DFT results

Formula & Functional & Remark & Result \\
\hline
an O vacancy in amorphous In-Sb oxide (In:Sb = 5:1) & DD-PBE0 & a learned potential made the glass; not checked against measurements & site-to-site spread (SD) of the lowest single-jump vacancy barrier, q = +2 0.22 eV \\
interstitial O in amorphous In-Ga-Zn oxide (In:Ga:Zn = 5:1:3) & DD-PBE0 & a learned potential made the glass; not checked against measurements; it may sooner change its charge at most sites; a lower hop is often missed & standard deviation over sites of the lowest single-hop barrier (charge -2, the spare oxide ion moves on) 0.20 eV; standard deviation over sites of the lowest single-hop barrier (charge 0, the O-O bond passes to another pair of O) 0.27 eV \\
oxygen vacancy in amorphous In–Mg–Zn–O (In:Mg:Zn = 3:1:2) & r²SCAN & a learned potential made the glass; not checked against measurements & site-to-site spread (SD) of the lowest single-jump vacancy barrier, q = +2 0.27 eV \\